First-principles data

Formula & Symmetry & System & Theory & Remark & Result \\
\hline
baddeleyite-type hafnium oxide & - & silver replacing hafnium, N↑ − N↓ equivalent to 0 μB at q = +1 and 1 μB at q = 0 & DFT (r2SCAN) & one charge is never the lowest (negative U); such energies were too low in their lab check & E$_{em}$^vert (e⁻ capture, initial q = +1) 2.25 eV \\
wurtzite aluminum nitride & P6$_{3}$mc & germanium replacing nitrogen, N↑ − N↓ equivalent to 1 μB at q = +4 and 2 μB at q = +3 & DFT (r2SCAN) & one charge is never the lowest (negative U); an unsure charge correction; such energies were too low in their lab check & E$_{em}$^vert (e⁻ capture, initial q = +4) 3.12 eV; vertical photoionization energy for hole emission from charge state +4 1.79 eV \\